Calculated properties

ClFHg2In2 in Pmc21 was studied in r²SCAN+rVV10, where its ⟨q_Bader⟩(Hg) equals -0.11 e, its ⟨q_Bader⟩(In) equals 0.89 e, its ⟨q_Bader⟩(Cl) equals -0.72 e and its ⟨q_Bader⟩(F) equals -0.82 e. Within r2SCAN, Au8TiZn2 in C2/m is found to have a ⟨q_Bader⟩(Ti) of 1.60 e, a ⟨q_Bader⟩(Au) of -0.37 e and a ⟨q_Bader⟩(Zn) of 0.66 e. Within r2SCAN, BC2La2 in C2/m is found to have a ⟨q_Bader⟩(La) of 1.57 e, a ⟨q_Bader⟩(B) of 1.50 e and a ⟨q_Bader⟩(C) of -2.32 e. Mn2NiTe4 in C2/m was studied in r2SCAN, where its ⟨q_Bader⟩(Ni) equals 0.32 e, its ⟨q_Bader⟩(Mn) equals 0.92 e and its ⟨q_Bader⟩(Te) equals -0.54 e. Within r2SCAN, Li6O6Re in P-1 is found to have a ⟨q_Bader⟩(Li) of 0.89 e, a ⟨q_Bader⟩(Re) of 2.82 e and a ⟨q_Bader⟩(O) of -1.36 e. Ti2Ta4V in P-1 was studied in r2SCAN, where its ⟨q_Bader⟩(Ti) equals 0.88 e, its ⟨q_Bader⟩(Ta) equals -0.47 e and its ⟨q_Bader⟩(V) equals 0.11 e. Within r²SCAN+rVV10, Pd3SnTe in Pmmn is found to have a ⟨q_Bader⟩(Pd) of -0.30 e, a ⟨q_Bader⟩(Sn) of 0.72 e and a ⟨q_Bader⟩(Te) of 0.18 e. Within r²SCAN+rVV10, BaPdPtSb2 in I4/mmm is found to have a ⟨q_Bader⟩(Ba) of 1.31 e, a ⟨q_Bader⟩(Pd) of -0.46 e, a ⟨q_Bader⟩(Pt) of -1.12 e and a ⟨q_Bader⟩(Sb) of 0.13 e. Within r²SCAN+rVV10, Ba2S6SmU in P21/c is found to have a ⟨q_Bader⟩(Ba) of 1.53 e, a ⟨q_Bader⟩(Sm) of 1.94 e, a ⟨q_Bader⟩(U) of 2.19 e and a ⟨q_Bader⟩(S) of -1.20 e. Ca5O6Pd in C2/m was studied in r2SCAN, where its ⟨q_Bader⟩(Ca) equals 1.53 e, its ⟨q_Bader⟩(Pd) equals 0.83 e and its ⟨q_Bader⟩(O) equals -1.41 e. Within r2SCAN, CuAu2Zn6 in Immm is found to have a ⟨q_Bader⟩(Cu) of -0.28 e, a ⟨q_Bader⟩(Au) of -0.80 e and a ⟨q_Bader⟩(Zn) of 0.31 e. AlGeNi3 in P-1 was studied in r2SCAN, where its ⟨q_Bader⟩(Ni) equals -0.60 e, its ⟨q_Bader⟩(Al) equals 1.88 e and its ⟨q_Bader⟩(Ge) equals -0.07 e.